At the LAK on r2SCAN geometries level, a Ga atom (bonded to 4 O at 1.81 to 1.90 Å) (the higher in coupling of 2 such) in InGaZnO₄ in a low-density amorphous state at 5.24 g/cm³ (defect-free, quenched sample 4) (remark: such values missed their lab check; a learned potential made the glass; the sign means little, as η is near 1) shows a ⁷¹Ga quadrupolar coupling constant C_Q of 18.4 MHz.

According to rev-vdW-DF2, the formation of RuO* and chd* from RuO(chd)* on the Ru(10-11) facet (chd: 1,3-cyclohexadiene) (remark: this method puts whole depositions too far uphill) has a reaction energy with each species adsorbed separately of -0.20 eV.